La4ZrN4 [R-3m, #166] / r2SCAN meta-GGA / magnetization M: 0.00 Bohr magnetons per atom
CdIn4Sb4S [R3m, #160], temperature: 300 / Boltzmann equation in PET-MAD, on a structure that the potential relaxed and DFT didn't / phonon ⟨Γ/ω⟩ at 300 K (MLIP, BTE): 3.05 % / ratio of coherences' conductivity κ_C to total lattice thermal conductivity at 300 K (Boltzmann equation, machine-learned force field): 3.18 % / fractional four-phonon scattering rate Γ_4/Γ_tot of heat-carrying phonons at 300 K from the Boltzmann transport equation (BTE) using an ML interatomic potential: 24.2 % / mean free path above which phonons carry half of the heat at 300 K (Boltzmann transport, machine-learned potential): 120.7 nm
Y7Cu2Te2 [Imm2, #44], (011) surface plane / r²SCAN+rVV10 / specific surface energy: 0.95 J/m²
Ba4Fe2Se4I5 [I4/m, #87] / r2SCAN meta-GGA / shear elastic modulus: 13 GPa / Young's modulus (Y): 34 GPa